First-principles data

Task: estimate the rev-vdW-DF2 result for an adlayer of EtCp on Al/Co-terminated CoAl(110) (0.91 nm² cell) (remark: lies above a mixture of thinner and denser layers in rev-vdW-DF2).
Answer: work function Φ at 3.3 nm⁻² 3.70 eV and Δq_Bader per adsorbate (mean, negative for electron gain) at 3.3 nm⁻² -0.93 e

Task: estimate the ωB97X-D3(BJ) result for the post-reactive complex for AlF₃ + AlH(CH₃)₂ → AlHF₂ + Al(CH₃)₂F (ligand exchange, gas phase) (in the singlet electronic state).
Answer: Al-F bond length (bond that breaks during the reaction) 1.80 Å, Mayer bond order (MBO) of the Al–F bond cleaved during the reaction 0.63, Al-H bond length (bond that breaks during the reaction) 3.87 Å, Mayer bond order (MBO) of the Al–H bond cleaved during the reaction 0.00, d(Al–H) for the bond formed by the reaction 1.56 Å and Al-H Mayer bond order (bond formed by the reaction) 0.97

Task: estimate the ωB97X-D3(BJ) result for gaseous Ru(NHSi(NH2)3)Cp.
Answer: μ 2.28 D

Q: What does r²SCAN give for intermetallic NiAl (Pm-3m) (constant hydrostatic P = 8 GPa, tension ∥ [111], other σ_ij relaxed, σ and ε referenced to the state under P alone) (remark: past the first instability in r2SCAN)?
A: The σ_true at 15% tensile strain is 28.4 GPa, the σ_true at 17.5% tensile strain is 29.6 GPa, the σ_true at 20% tensile strain is 30.4 GPa, the σ_true at 22.5% tensile strain is 30.9 GPa, the σ_true at 25% tensile strain is 31.1 GPa and the σ_true at 27.5% tensile strain is 31.0 GPa.